SSeZr, sheet, ε_biax = +1% in plane / GFN1-xTB (tight binding) / directional harmonic mean hole mass ⟨1/m_h*⟩⁻¹: 0.508 m₀ / E_strained − E_unstrained: 1.692 meV/atom / average in-plane stress σ_2D (+ tensile, − compressive): 0.626 N/m
BrF3 (Cmc2_1, No. 36) / r²SCAN / directional harmonic mean hole mass ⟨1/m_h*⟩⁻¹: 1.798 m₀
Al7As4Sb3 (R3m), +1% biaxial strain in the (0001) plane, other dimensions held / optB88-vdW / directional harmonic mean hole mass ⟨1/m_h*⟩⁻¹: 0.228 m₀
RbInS2 (rubidium indium sulfide) (I-42d, No. 122) / LDA / directional harmonic mean hole mass ⟨1/m_h*⟩⁻¹: 0.745 m₀
LaTaO4 (Pmn21) / r²SCAN (remark: doubtful) / directional harmonic mean hole mass ⟨1/m_h*⟩⁻¹: 1.635 m₀
LaSc2BiO6 (lanthanum scandium bismuth oxide) (R32, No. 155) / GGA-PBE / directional harmonic mean hole mass ⟨1/m_h*⟩⁻¹: 3.614 m₀
Mg3SSe5Zn3 (Cm, No. 8) / GGA-PBE / directional harmonic mean hole mass ⟨1/m_h*⟩⁻¹: 0.363 m₀
CaSrPt2O6 (calcium strontium platinum oxide) (P-6m2, No. 187) / r²SCAN / directional harmonic mean hole mass ⟨1/m_h*⟩⁻¹: 1.723 m₀
HgS2Se2Zn3 (Cm, No. 8) / r²SCAN / directional harmonic mean hole mass ⟨1/m_h*⟩⁻¹: 0.340 m₀
O6Si2Ti (C2, No. 5), ε_[010] = +2%, uniaxial / r²SCAN / directional harmonic mean hole mass ⟨1/m_h*⟩⁻¹: 2.785 m₀ / E_strained − E_unstrained: 0.551 meV/atom / tension-positive uniaxial stress: 1.109 GPa
BeHgZn2Te4 (beryllium mercury zinc telluride) (C2, No. 5) / PBE+D3(BJ) / directional harmonic mean hole mass ⟨1/m_h*⟩⁻¹: 0.220 m₀
Y6ScGaN8 (yttrium scandium gallium nitride) (P2/m, No. 10) / GGA-PBEsol (remark: doubtful: the gap is so narrow that the bands may be inverted) / directional harmonic mean hole mass ⟨1/m_h*⟩⁻¹: 0.370 m₀